First-principles data

r²SCAN+rVV10 with HSE06 band edges run on α-ThSiO4(100)/tetragonal CuGaS2(101) heterointerface finished: VBO (ThSiO4 relative to CuGaS2) = -3.05 eV, CBO (ThSiO4 relative to CuGaS2) = 1.57 eV
r²SCAN+rVV10 with HSE06 band edges run on rhombohedral IrF3(10-14)/cubic Ge(110) heterointerface finished: VBO (IrF3 relative to Ge) = -0.832 eV, CBO (IrF3 relative to Ge) = 1.73 eV
r²SCAN+rVV10 with HSE06 band edges run on LaOBr on MoSe2 (remark: this method failed a lab check: barrier for holes) finished: VBO (MoSe2 relative to LaOBr) = 2.31 eV
r²SCAN+rVV10 with HSE06 band edges run on zinc-blende AlSb(110)/cubic ZnSe(100) heterointerface finished: VBO (AlSb relative to ZnSe) = 1.06 eV, CBO (AlSb relative to ZnSe) = 0.277 eV
r²SCAN+rVV10 with HSE06 band edges run on hexagonal C(0001) contact to chalcopyrite CaGeN2(110) (remark: this method failed a lab check: a barrier's change between two metals on one substrate) finished: electron Schottky barrier = 3.47 eV, hole Schottky barrier = 0.539 eV
r²SCAN+rVV10 run on bcc Ta(110) on η′-Cu6Sn5(001) finished: interfacial work of separation = 3.37 J m⁻², minimum interfacial distance = 2.57 Å, work function of Ta minus that of Cu6Sn5 = 0.328 eV
r²SCAN+rVV10 run on R-3m Ti8C5(01-12) on Imm2 Cu2SnTe3(010) finished: interfacial work of separation = 1.92 J m⁻², minimum interfacial distance = 1.97 Å, work function of Ti8C5 minus that of Cu2SnTe3 = -0.571 eV
r²SCAN+rVV10 run on hexagonal Nb3S4(11-20) on tetragonal BaHI(001) finished: minimum interfacial distance = 2.95 Å, interfacial dipole = 0.456 eV
r²SCAN+rVV10 with HSE06 band edges run on zinc-blende ZnTe(111)B/rhombohedral Ga2O3(0001) heterointerface finished: VBO (ZnTe relative to Ga2O3) = 2.26 eV, CBO (ZnTe relative to Ga2O3) = -0.338 eV
HSE06+SOC run on junction between GaAs and Al0.1875Ga0.8125As0.625P0.375 grown on GaAs(001) finished: CBO (Al0.1875Ga0.8125As0.625P0.375 relative to GaAs) = 0.297 eV, VBO (GaAs relative to Al0.1875Ga0.8125As0.625P0.375) = 0.219 eV, calculated bandgap of GaAs = 1.30 eV, calculated bandgap of Al0.1875Ga0.8125As0.625P0.375 = 1.82 eV
r²SCAN+rVV10 with HSE06 band edges run on cubic CdS(110)/monoclinic ZnWO4(110) heterointerface finished: VBO (CdS relative to ZnWO4) = 2.14 eV, CBO (CdS relative to ZnWO4) = -0.0995 eV
r²SCAN+rVV10 run on L12 NbIr3(100) on δ-NbN(100) finished: interfacial work of separation = 3.75 J m⁻², minimum interfacial distance = 2.18 Å
r²SCAN+rVV10 run on cubic SrN2O6(111) on cuprite Cu2O(111), coincidence cell 2 finished: interfacial work of separation = 0.712 J m⁻², minimum interfacial distance = 1.87 Å, interfacial dipole = -0.00494 eV
r²SCAN+rVV10 run on Fm-3m HfB12(100) on Pnma IrGe(001) finished: interfacial work of separation = 2.95 J m⁻², minimum interfacial distance = 2.11 Å, work function of HfB12 minus that of IrGe = -0.626 eV
r²SCAN+rVV10 run on hexagonal TaSi2(10-11) on rhombohedral Sr2NI(11-20), coincidence cell 3 (remark: this method failed a lab check: work of separation) finished: interfacial work of separation = 1.42 J m⁻²
r²SCAN+rVV10 run on Fm-3m Ir(111) on P-3m1 SrMg2N2(0001) finished: minimum interfacial distance = 1.93 Å, interfacial dipole = 2.52 eV